Computed values

We ran LDA on rhombohedral Co4Ir3 (space group R3m) (+2% uniaxial deformation along [1-100]) and found that its N(E) within ~0.2 eV of EF is 1.284 states/eV per atom, its spin polarisation near the Fermi level is -24.39 % and its maximum local spin moment is 1.644 μ_B.
We ran r2SCAN on rhombohedral B4GaN3P2 (space group R3m) and found that its calculated density is 3.858 g/cm^3, its mean nearest-neighbour (NN) spacing is 1.724 Å, its a-axis lattice constant is 2.980 Å, its cell length c is 36.41 Å and its average Ga-site bond length (4 nearest neighbors) is 1.895 Å.
We ran PET-MAD-S 1.6 (machine-learned potential) on tetragonal BaRh2Sb2 (space group I4/mmm) (remark: without LO-TO splitting) and found that its top zone-centre optical mode is 214 1/cm.
We ran AFQMC on trigonal Ca2F2Te (space group P-3m1) and found that its cohesive energy per atom is 4.685 eV per atom.